Simulation summary

non-crystalline InGaZnO4, quenched sample no. 1, free of defects | HSE06 ΔSCF on r2SCAN geometries (remark: such values missed their lab check; a learned potential made the glass) | shift in the average binding-energy separation (O 1s minus In 3d) with respect to crystalline In2O3: 0.05 eV | shift of the average ΔBE (O 1s − Ga 2p) from its value in crystalline β-Ga2O3: -0.28 eV | shift in the average binding-energy separation (O 1s minus Zn 2p) with respect to crystalline ZnO: -0.28 eV